Calculated properties

r²SCAN on r²SCAN+rVV10 geometries run on 180° (010) wall between ferroelectric domains of Pca21 orthorhombic Hf0.964Y0.018Nb0.018O2, tetragonal pattern flipped at the wall, polar layers unshifted, local structure as in the Pbca phase, one random solid-solution snapshot, N = 168 sites (remark: not checked against measurements; its three steps pass no Y) finished: mean barrier for the wall to move one step, held flat (with oxygen crossing the cation plane) = 283 mJ/m²
HSE06 on r²SCAN+rVV10 geometries run on (100) 180° DW in the tetragonal phase of PbTi0.667Zr0.333O3, single random configuration of 180 sites (remark: not checked against measurements; the walls aren't all flat; the path didn't fully converge; may not be converged with the cell's length) finished: average Peierls-type barrier for one-step motion of a flat domain wall = 63 mJ/m²